Calculated properties

HISS gives interstitial O close to the a-Al2O3/(-201)-oriented β-Ga2O3 interface (4.2 Å into the β-Ga2O3 from interface 1, bonded to 2 O at charge +2, bonded to 3 Ga at charge -2) (remark: one site in one model; shallow levels aren't counted; its depth differs with its charge) a stable charge with the Fermi level at the VBM of β-Ga2O3 of 2 e and a stable defect charge with Fermi energy at the conduction band bottom of β-Ga2O3 of -2 e.